Within HSE06, trigonal La3YS6 [P3m1, no. 156] (-1% biaxial strain in the (11-20) plane) is found to have a computed band gap Eg of 3.03 eV.
cubic ScRuNiGa [F-43m, no. 216] was studied in GAM, where its volume per atom equals 14.6 Å3/atom.
Within HSE06, orthorhombic In2GaBBi2Sb2 [Pmm2, no. 25] is found to have an enthalpy of formation of 0.16 eV per atom.
Within AK13, CsRbSb2STe3 [P1] (remark: doubtful) is found to have an electron effective mass of 0.99 mₑ.
Within LDA, monoclinic Rh8CoNi [P2/m, no. 10] is found to have a density of states within about 0.4 eV of the Fermi energy of 1.407 states/eV per atom, a spin polarization P close to the Fermi level of -7.55 % and a maximum spin magnetic moment on a single atom of 1.610 μB.
cubic MgYCu4 [F-43m, no. 216] was studied in rVV10, where its density of states within about 0.2 eV of the Fermi energy equals 0.452 states/eV per atom.
Measurements on Pd (cubic, Fm-3m) find a bulk modulus of 193.06 GPa (298 K). dhcp Pd [P63/mmc, no. 194] was studied in r²SCAN, where its K0 equals 186 GPa.
rhombohedral Cd4Zn3S6Se [R3m, no. 160] (at 1 GPa) was studied in r²SCAN0, where its computed smallest direct gap equals 2.738 eV.